DFT results

r2SCAN run on rock-salt BiGd finished: incompressibility = 56 GPa
PBEsol run on tetragonal Co5TiSc2B2 (P4/mbm) finished: incompressibility = 205 GPa
r2SCAN run on tetragonal Ag3Mn2 (P4/m) finished: incompressibility = 97 GPa
r2SCAN run on hexagonal FeMn4Ge3 (P6322) finished: incompressibility = 112 GPa